{"compound": "IrTeCl", "space_group": "P3m1", "method": "r2SCAN meta-GGA", "magnetic moment [μB/atom]": 0.0}
{"compound": "La2O2(CO3)", "space_group": "Imm2", "method": "r2SCAN meta-GGA", "magnetic moment [μB/atom]": 0.0}